Computed values

Si(100)-(2×1) with every dimer capped by one OH and one H, the OH groups aligned on one side of the row, Si atom (in SiH2; bonded to 2 H, and to 2 O of the surface) of the adsorbed product of the step O-H* + O-SiH2Cl* → (O)2SiH2* + HCl (earlier: SiH2Cl2 binds at O-H and loses Cl as HCl), adsorbate coverage of 0.85 per nm²
functional: HSE06 ΔSCF on r2SCAN+rVV10 geometries
remark: not checked against measurements; the surface is metastable, as it has a lower form; the product may have lower forms
Si 2p3/2 core-level shift (CLS) referenced to Si with 2 H and 2 Cl neighbors in the free SiH$_2$Cl$_2$ molecule: -2.46 eV

bare, unpassivated (101) surface of the anatase polymorph of TiO$_2$, Si atom (bonded to 4 F, and to O of the surface) of intact adsorbed SiF4, adsorbate coverage of 0.86 per nm²
functional: PBEsol ΔSCF on r2SCAN+rVV10 geometries
remark: not checked against measurements; at best metastable, as a reacted form is lower
XPS chemical shift of Si 2p3/2 vs. Si bonded to 4 F in SiF$_4$(g): -2.74 eV

clean MgO(100), Si atom (bonded to H and 3 Cl, and to O of the surface) of intact adsorbed SiHCl3, adsorbate coverage of 0.71 per nm²
functional: HSE06 ΔSCF on r2SCAN+rVV10 geometries
remark: not checked against measurements; a bond of the surface opens
shift in silicon 2p3/2 binding energy from that of silicon bonded to H and 3 Cl in SiHCl$_3$ vapour: -2.43 eV

hydroxylated monoclinic HfO$_2$($\bar{1}$11) surface (2.3 terminal OH/nm², 2.3 bridging OH/nm²), Si atom (bonded to 2 H and N, and to 2 O of the surface) of intact adsorbed SiH3(NEt2), adsorbate coverage of 0.76 per nm²
functional: PBEsol ΔSCF on r2SCAN+rVV10 geometries
remark: not checked against measurements
core-level Si 2p3/2 binding-energy shift (relative to Si bonded to 3 H and N in gaseous SiH3(NEt2)): -0.43 eV